Formula & Space group & Case & Functional & Result & measured \\
\hline
La$_{3}$YO$_{6}$ & R$\bar{3}$ & Ni$_{\mathrm{i}}$ defect & r2SCAN, against HSE06's band edges & donor depth below E$_{c}$ 1.93 eV; depth of the defect's deepest level from the nearer band edge 2.44 eV; acceptor transition level relative to the valence band maximum 4.83 eV & - \\
Ba$_{2}$InI & Cmcm & - & r2SCAN+rVV10 & volumetric mass density 5.08 g/cm3; ΔE vs. competing phases 44 meV/atom; cohesion energy 3.20 eV/atom; Fermi-level density of states 0.64 per eV per atom & - \\
Ti8Hg4CN3 & P-3m1 & (10-12) surface & r2SCAN & surface energy σ 1.80 J/m2 & - \\
alpha-AgGaO$_{2}$ & R$\bar{3}$m & - & HSE06 & calculated energy gap 2.00 eV & band gap = 2.4 eV (α) \\